(Y, W) co-doped monoclinic ZrO2 (P21/c) with 12.5% Y and 6.25% W on the cation sites, stress-free, one quasi-random Zr26Y4W2O64 cell by LDA → orientationally averaged static dielectric constant, clamped cell 20.3, lowest principal clamped static permittivity ε^S 16.3, intermediate principal value of the clamped static dielectric tensor 21.3, maximum principal value of the clamped static dielectric tensor (constant strain) 23.3